Simulation summary

Formula & Space group & Theory & Distance to the next valence band [eV] \\
\hline
KO$_{5}$Sr$_{2}$Ta & No. 71 & r2SCAN & 0.18 \\
C11H8Br2 & P21 & r2SCAN+rVV10 & 0.00 \\